DFT results

DFT (PBEsol) predicts that the Ta adatom on Ta2Si(101) (CuAl2-type, Si/Ta-terminated) (unreconstructed, termination with the lowest surface energy) (remark: the same calculation in r2SCAN missed its lab check on pure metals' adatoms; its lowest form is Ta on Si's site plus Si adatom; this ideal face wouldn't be stable in equilibrium) has an activation energy for migration along [-1-11] of 1.46 eV, a diffusion activation energy Q = E_f + Em along [-1-11], stoichiometric crystal at 300 °C of 1.72 eV and a transition-state energy above the lowest-lying metastable state on the migration path along [-1-11] of 1.27 eV. r2SCAN meta-GGA predicts that diffusion of interstitial Pt in quartz (SiO2) (space group P3_221) (path: the lowest for long-range travel along one line, charge 0) (remark: not checked against measurements) has a barrier height for migration of 0.47 eV. DFT (PBEsol) gives Au migration by the vacancy mechanism in Mo (space group Im-3m) (path: the lowest for long-range travel, on Mo's site, paired with a vacancy of Mo) a barrier height for migration of 1.39 eV. RPBE on r2SCAN geometries gives Al migration by the vacancy mechanism in Nb2N (space group P-31m) (on Nb's site, paired with a vacancy of Nb) (remark: not checked against measurements; activation energies built on it missed their lab check) a barrier to migration parallel to the (001) plane of 2.90 eV, an upper-bound activation energy for migration in three dimensions of 3.30 eV and a highest transition-state energy among the impurity hops, referenced to the ground-state impurity–vacancy complex of 1.20 eV.